Computed values

We ran LAK + Boltzmann transport with a constant mean free path on orthorhombic Lu<sub>2</sub>Ni<sub>2</sub>In intermetallic (space group Cmmm, orthorhombic) (r²SCAN meta-GGA geometry, axes labelled b, a, c from longest to shortest) (remark: not checked against measurements) and found that its relative resistivity change in a transverse magnetic field (orbital effect, averaged over three axes, B times mean free path of 100 T nm) is 2.0 %, its relative resistivity change in a transverse magnetic field (orbital effect, averaged over three axes, B times mean free path of 1000 T nm) is 48 %, its orbital LMR at B × MFP = 100 T nm (mean of three axes) is 0.73 % and its orbital LMR at B × MFP = 1000 T nm (mean of three axes) is 15 %. We ran r²SCAN + SOC + Boltzmann transport with a constant mean free path on CsCl-type ZrOs (r2SCAN-optimized geometry) (remark: not checked against measurements) and found that its relative resistivity change in a transverse magnetic field (orbital effect, averaged over three axes, B times mean free path of 100 T nm) is 0.82 %, its relative resistivity change in a transverse magnetic field (orbital effect, averaged over three axes, B times mean free path of 1000 T nm) is 45 %, its orbital LMR at B × MFP = 100 T nm (mean of three axes) is 0.043 % and its orbital LMR at B × MFP = 1000 T nm (mean of three axes) is 0.86 %. When orthorhombic LaNiSn intermetallic (space group Pnma, orthorhombic) (crystal structure from r²SCAN, cell edges b, c, a in order of increasing length) is calculated with HSE06 + Boltzmann transport with a constant mean free path (remark: not checked against measurements), the relative resistivity change in a transverse magnetic field (orbital effect, averaged over three axes, B times mean free path of 100 T nm) is 2.3 %, the relative resistivity change in a transverse magnetic field (orbital effect, averaged over three axes, B times mean free path of 1000 T nm) is 55 %, the orbital LMR at B × MFP = 100 T nm (mean of three axes) is 1.4 % and the orbital LMR at B × MFP = 1000 T nm (mean of three axes) is 23 %. When orthorhombic niobium platinum germanide NbPtGe (space group Pnma, orthorhombic) (r²SCAN meta-GGA geometry, axes labelled c, a, b from longest to shortest) is calculated with PBEsol + Boltzmann transport with a constant mean free path (remark: not checked against measurements), the relative resistivity change in a transverse magnetic field (orbital effect, averaged over three axes, B times mean free path of 100 T nm) is 2.9 %, the relative resistivity change in a transverse magnetic field (orbital effect, averaged over three axes, B times mean free path of 1000 T nm) is 77 %, the orbital LMR at B × MFP = 100 T nm (mean of three axes) is 1.8 % and the orbital LMR at B × MFP = 1000 T nm (mean of three axes) is 37 %. When orthorhombic YSn<sub>2</sub> intermetallic (space group Cmcm, orthorhombic) (r²SCAN meta-GGA geometry, axes labelled b, a, c from longest to shortest) is calculated with LAK + Boltzmann transport with a constant mean free path (remark: not checked against measurements), the relative resistivity change in a transverse magnetic field (orbital effect, averaged over three axes, B times mean free path of 100 T nm) is 1.9 %, the relative resistivity change in a transverse magnetic field (orbital effect, averaged over three axes, B times mean free path of 1000 T nm) is 43 %, the orbital LMR at B × MFP = 100 T nm (mean of three axes) is 1.1 % and the orbital LMR at B × MFP = 1000 T nm (mean of three axes) is 21 %. We ran PBEsol + Boltzmann transport with a constant mean free path on SrPd5 (space group P6/mmm) (r2SCAN structure) (remark: not checked against measurements) and found that its relative resistivity change in a transverse magnetic field (orbital effect, averaged over three axes, B times mean free path of 100 T nm) is 2.2 %, its relative resistivity change in a transverse magnetic field (orbital effect, averaged over three axes, B times mean free path of 1000 T nm) is 47 %, its orbital LMR at B × MFP = 100 T nm (mean of three axes) is 1.1 % and its orbital LMR at B × MFP = 1000 T nm (mean of three axes) is 18 %. We ran r²SCAN + SOC + Boltzmann transport with a constant mean free path on cubic PtIn<sub>2</sub> intermetallic (space group Fm-3m, cubic) (r2SCAN-optimized geometry) (remark: not checked against measurements) and found that its relative resistivity change in a transverse magnetic field (orbital effect, averaged over three axes, B times mean free path of 100 T nm) is 0.30 %, its relative resistivity change in a transverse magnetic field (orbital effect, averaged over three axes, B times mean free path of 1000 T nm) is 15 %, its orbital LMR at B × MFP = 100 T nm (mean of three axes) is 0.18 % and its orbital LMR at B × MFP = 1000 T nm (mean of three axes) is 10 %. We ran LAK + Boltzmann transport with a constant mean free path on orthorhombic zirconium copper silicide Zr<sub>2</sub>CuSi<sub>4</sub> (space group Cmcm, orthorhombic) (r²SCAN meta-GGA geometry, axes labelled b, a, c from longest to shortest) (remark: not checked against measurements) and found that its relative resistivity change in a transverse magnetic field (orbital effect, averaged over three axes, B times mean free path of 100 T nm) is 3.2 %, its relative resistivity change in a transverse magnetic field (orbital effect, averaged over three axes, B times mean free path of 1000 T nm) is 82 %, its orbital LMR at B × MFP = 100 T nm (mean of three axes) is 1.3 % and its orbital LMR at B × MFP = 1000 T nm (mean of three axes) is 18 %. When orthorhombic YNiGa intermetallic (space group Pnma, orthorhombic) (r²SCAN meta-GGA geometry, axes labelled c, a, b from longest to shortest) is calculated with HSE06 + Boltzmann transport with a constant mean free path (remark: not checked against measurements), the relative resistivity change in a transverse magnetic field (orbital effect, averaged over three axes, B times mean free path of 100 T nm) is 2.2 %, the relative resistivity change in a transverse magnetic field (orbital effect, averaged over three axes, B times mean free path of 1000 T nm) is 46 %, the orbital LMR at B × MFP = 100 T nm (mean of three axes) is 1.4 % and the orbital LMR at B × MFP = 1000 T nm (mean of three axes) is 25 %. When rock-salt LaS (r2SCAN-optimized geometry) is calculated with r²SCAN + Boltzmann transport with a constant mean free path (remark: not checked against measurements; without dispersion, so weakly bound layers or chains may lie too far apart), the relative resistivity change in a transverse magnetic field (orbital effect, averaged over three axes, B times mean free path of 100 T nm) is 0.14 %, the relative resistivity change in a transverse magnetic field (orbital effect, averaged over three axes, B times mean free path of 1000 T nm) is 4.0 %, the orbital LMR at B × MFP = 100 T nm (mean of three axes) is 0.11 % and the orbital LMR at B × MFP = 1000 T nm (mean of three axes) is 1.7 %. When orthorhombic LaPtGa intermetallic (space group Pnma, orthorhombic) (r²SCAN meta-GGA geometry, axes labelled c, a, b from longest to shortest) is calculated with r²SCAN + SOC + Boltzmann transport with a constant mean free path (remark: not checked against measurements), the relative resistivity change in a transverse magnetic field (orbital effect, averaged over three axes, B times mean free path of 100 T nm) is 3.7 %, the relative resistivity change in a transverse magnetic field (orbital effect, averaged over three axes, B times mean free path of 1000 T nm) is 78 %, the orbital LMR at B × MFP = 100 T nm (mean of three axes) is 1.4 % and the orbital LMR at B × MFP = 1000 T nm (mean of three axes) is 26 %. When tetragonal nickel palladium germanide NiPdGe (space group P4/nmm, tetragonal) (r2SCAN-optimized geometry) is calculated with LAK + Boltzmann transport with a constant mean free path (remark: not checked against measurements), the relative resistivity change in a transverse magnetic field (orbital effect, averaged over three axes, B times mean free path of 100 T nm) is 1.4 %, the relative resistivity change in a transverse magnetic field (orbital effect, averaged over three axes, B times mean free path of 1000 T nm) is 50 %, the orbital LMR at B × MFP = 100 T nm (mean of three axes) is 0.97 % and the orbital LMR at B × MFP = 1000 T nm (mean of three axes) is 30 %.